Computed values

RPBE on r2SCAN+rVV10 geometries run on one Zr atom on free-standing monolayer h-BN with a single B vacancy whose 3 rim atoms are replaced by O (remark: not checked against measurements; the highest hop lies on one face, not in the crossing; assumes that the spin changes freely) finished: penetration barrier through the sheet from the most stable site = 1.71 eV
LAK on r2SCAN geometries run on amorphous InGaZnO4 of low density (5.53 g/cm³), O atom (bonded to 3 In and 1 Ga; 3.80 Å from the defect) at interstitial H (charge +1; as a hydroxyl; nearest metals Zn at 2.4 Å, Ga at 2.5 Å, Ga at 2.5 Å, In at 2.6 Å and In at 3.0 Å) (remark: such values missed their lab check; a learned potential made the glass) finished: ¹⁷O QCC (C_Q) = 2.50 MHz
PBEsol run on a 2-atom Co cluster on monolayer 1T-HfS2, unreacted with the surface (remark: the same calculation in r2SCAN+rVV10 missed its lab check; rests on an intact structure that is metastable against reacting with the surface) finished: energy of the heaped or upright form less the flat-lying form = 2.07 eV
PBE0-D3(BJ) run on gaseous Y(iPr)Cl2 finished: molecular dipole moment = 4.37 D, E_HOMO = -6.53 eV, theoretical HOMO/LUMO gap, ΔE_H-L = 4.40 eV, zero-point vibrational energy (ZPVE) = 243.4 kJ/mol, absolute entropy at 298 K (standard state) = 413 J/(mol K), harmonic frequency of the strongest IR band = 365 cm⁻¹
DD-PBE0 on HSE06 geometries run on wurtzite GaN (P63mc), Cr on Ga's site, charge 0, spin 3/2, about C1 symmetry, nucleus: Cr with 4 N at 1.95 to 1.99 Å, part of the defect and with the most spin finished: N↑ − N↓ in the atom's Voronoi cell = 2.790 electrons
r²SCAN run on amorphous oxide with a metal composition of In:Ga:Zn = 2:3:1, O atom (neighbours Ga at 1.81 Å (which has 3 O), Ga at 1.86 Å (4 O), In at 2.23 Å (6 O); 3.09 Å from the defect) at an O vacancy (charge +1; the missing O was bonded to 2 In and 2 Ga; nearest metals Ga at 1.9 Å, In at 2.0 Å, In at 2.6 Å, Ga at 2.7 Å and Zn at 3.0 Å) (remark: not checked against measurements; a learned potential made the glass; this form is never the stable one in HSE06) finished: isotropic hyperfine interaction constant of the ¹⁷O nucleus = -54.3 MHz, principal value of A(¹⁷O) with the smallest magnitude = -37.1 MHz, oxygen-17 principal hyperfine parameter A of intermediate magnitude = -37.6 MHz, principal ¹⁷O HFCC (largest in magnitude) = -88.2 MHz
rev-vdW-DF2//r2SCAN+rVV10 run on W(110) with 0.9×10¹⁴ F/cm² on its terrace, etch step *WOF + *F → WOF2(g) (the W is an adatom, and takes F from the terrace), periodic surface cell, 1.13 nm² in area (remark: not checked against measurements) finished: surface reaction energy before product desorption = 0.82 eV, reaction energy with the product kept adsorbed in its lowest-energy geometry found = 0.33 eV
ωB97M-V//ωB97X-D3(BJ) run on gas-phase dissociation WCl5(NCMe)⁺ → WCl4(NCMe) + Cl⁺, NCMe: acetonitrile (remark: not checked against measurements; far from the other functionals) finished: E_diss at 0 K = 7.41 eV
r²SCAN run on amorphous oxide with a metal composition of In:Ga:Zn = 1:1:4, Zn atom (bonded to 5 O at 2.06 to 2.18 Å), sample 2, generated by quenching, no defect introduced (remark: such values missed their lab check; a learned potential made the glass) finished: zinc-67 quadrupolar coupling C_Q = -6.4 MHz, quadrupolar asymmetry parameter η_Q = 0.86
ωB97M-V//ωB97X-D3(BJ) run on gas-phase dissociation GeH3Me → GeH3 + CH3 (remark: not checked against measurements) finished: bond cleavage energy at 0 K = 3.31 eV
r2SCAN+rVV10//rev-vdW-DF2 run on splitting of surface-bound N2H4 into 2 surface-bound NH2 fragments on ruthenium(0001) with a pre-existing oxygen coverage of 11.8 atoms per nm², slab area 1.02 × 10⁻¹⁴ cm² per cell (remark: the same calculation in rev-vdW-DF2 missed its lab check on clean surfaces' barriers; the layer rearranges into a higher form than its reference, and a lower one may exist) finished: activation energy (E_a) relative to the adsorbed reactant state = 1.02 eV, E_a,rev (from separately adsorbed products) = 2.07 eV, difference in gas-referenced transition-state energy between the covered and clean surfaces (covered − clean) = 0.87 eV
ωB97M-V//ωB97X-D3(BJ) run on bond cleavage in gaseous HNCO⁻ yielding NCO⁻ and a neutral H atom, parent molecule: isocyanic acid (remark: not checked against measurements; the ion is at best metastable) finished: E_diss at 0 K = 0.70 eV